PdCu₂ (P3̄m1) was studied in PBEsol, where its computed VBM–CBM gap equals 0.00 eV.